DFT results

| Crystal | Symmetry | System | Functional | Remark | Surface energy [J/m²] |
|---|---|---|---|---|---|
| rhombohedral ZnMo$_3$O$_7$ | R3 | (3$\bar{2}$$\bar{1}$2) surface | r²SCAN | may be polar | 1.4 |
| tetragonal ZnIn$_{22}$SnO$_{32}$ | P$\bar{4}$2m | (100) surface | GGA-PBEsol | - | 0.6 |